Computed values

| crystal | symmetry | functional | bulk modulus under hydrostatic pressure [GPa] |
|---|---|---|---|
| orthorhombic K2C2 | No. 62 | r2SCAN, under hydrostatic pressure | 20 |
| tetragonal AgTcO4 | No. 121 | r2SCAN+rVV10, under hydrostatic pressure | 41 |
| EuSO4 | Cmcm | r2SCAN+rVV10, under hydrostatic pressure | 62 |
| Cu2Sb-type MnAlGe | - | r2SCAN, under hydrostatic pressure | 109 |
| cubic CsAlTiO4 | No. 216 | r2SCAN, under hydrostatic pressure | 98 |
| Th2VS5 | C2/c | r2SCAN, under hydrostatic pressure | 90 |
| monoclinic HgAu2S2 | No. 12 | r2SCAN+rVV10, under hydrostatic pressure | 32 |
| Ge2RuI6 | C2/m | r2SCAN+rVV10, under hydrostatic pressure | 17 |
| chalcopyrite CuGaS2 | - | r2SCAN+rVV10, under hydrostatic pressure | 90 |
| CsHSO4 | P21 | r2SCAN+rVV10, under hydrostatic pressure | 21 |
| Pb2HgCl6 | P-1 | r2SCAN+rVV10, under hydrostatic pressure | 17 |
| rhombohedral Tl2Zr(BO3)2 | No. 166 | r2SCAN+rVV10, under hydrostatic pressure | 47 |